Computed values

SevenNet-0+D3(BJ) (machine-learned potential) gives Hf2ZrTiS8 in P2/m a formation energy of -1.58 eV per atom.
HSE gives an atomically thin sheet of VSSe (biaxial strain ε∥ = -0.5%) a magnetic moment per atom of 0.33 μB per atom.
GGA-PBEsol gives MnVCS in P3m1 (-1.2% biaxial strain in the (0001) plane) an average DOS within approximately ±0.2 eV of the Fermi level of 0.692 states/eV per atom, a spin polarisation in the vicinity of the Fermi level of 17.23 %, a maximum site-projected spin moment of 1.919 μB, an energy difference ΔE with respect to the unstrained lattice of 3.908 meV/atom and a half-trace of the in-plane stress tensor (compression negative) of -4.744 GPa.
DFT-LDA gives TiTaRuCo in P4mm a magnetic moment per atom of 0.00 μB per atom.
GW (G0W0@PBE) gives SbVBr8 in P2 (remark: doubtful: the step to a band edge, which was taken from another method's bands, may not hold here) a theoretical energy gap of 1.18 eV.
GGA-PBEsol gives SnSiC2 in P3m1 (ordered P3m1 structure with 25% unlike-atom pairs) (remark: doubtful: it includes the strain energy of another functional's geometry) a formation energy of 0.55 eV per atom.
SevenNet-l3i5 (machine-learned potential) gives Mn2Fe2PdNi11 in Amm2 (-1% biaxial strain parallel to (100)) a V/N of 11.4 Å³/atom.
GGA-PBE gives orthorhombic Cu2GeSe3 (-0.5% biaxial strain parallel to (001)) an average DOS within approximately ±0.2 eV of the Fermi level of 0.172 states/eV per atom, an energy difference ΔE with respect to the unstrained lattice of 0.256 meV/atom and a half-trace of the in-plane stress tensor (compression negative) of -0.351 GPa.
GGA-PBEsol gives L10 NiCu an a-axis length of 2.468 angstrom, a lattice parameter c of 3.544 angstrom, a crystallographic density Dx of 9.403 g/cc, a mean nearest-neighbor separation of 2.468 angstrom and a minimum distance from Ni to any other atom of 2.468 angstrom.
GGA-PBE gives HfZrO4 in I41/a (sheared by +1.5% between the [110] and [001] axes) a theoretical minimum direct energy gap of 4.391 eV.
DFT-LDA gives CaCdF4 in P4/nmm a direction-averaged hole mass mh (harmonic mean) of 1.189 m₀.
GGA-PBEsol predicts that Ca4Mg7Zn in Amm2 (+2% biaxial strain parallel to (001)) has a maximum first-shell bond length around zinc of 3.629 angstrom and an out-of-plane strain ε⊥ for the (001) orientation of -1.280 %.